Calculated properties

Calculations on Re substituting for Mo next to O substituting for Se in free-standing single-layer 2H-MoSe₂ with rev-vdW-DF2 (remark: a lower bound, as the guest's own compounds aren't counted; not checked against measurements) yield a formation energy of the uncharged defect under molybdenum-rich conditions, with rhenium from hexagonal close-packed rhenium and oxygen from O₂ gas of -0.62 eV and a formation energy of the uncharged defect under selenium-rich conditions, with rhenium from hexagonal close-packed rhenium and oxygen from O₂ gas of -1.54 eV.
Calculations on Mo substituting for W in an isolated 2H-WS₂ monolayer biaxially stretched by 2% with r²SCAN+rVV10 (remark: not checked against measurements) yield a neutral formation energy with elemental references body-centred cubic molybdenum and tungsten of -0.26 eV.